First-principles data

Q: What does r2SCAN with half a core hole give for an O atom (of a hydroxyl; neighbours Ga at 1.89 Å (which has 4 O), Zn at 2.01 Å (5 O); H at 0.971 Å; 0.97 Å from the defect) at interstitial H (charge +1; as a hydroxyl; nearest metals Zn at 2.2 Å, Ga at 2.4 Å, In at 2.7 Å, Ga at 2.8 Å and In at 2.9 Å) in amorphous InGaZnO4 (a-InGaZnO4) (1 eV broadening, energy scale calibrated to ZnO's measured peak) (remark: such values missed their lab check; a learned potential made the glass)?
A: The oxygen K-edge photoabsorption onset (defined by σ reaching 0.25 Mb) is 533.86 eV, the normalized first moment of the O K-edge XAS spectrum over 528–548 eV is 540.16 eV, the E_peak (O K-edge XAS, peak 1 of 3) is 537.3 eV, the E_peak (O K-edge XAS, 2nd of 3 peaks) is 539.9 eV and the photon energy at the 3rd of 3 O K-edge absorption maxima is 543.6 eV.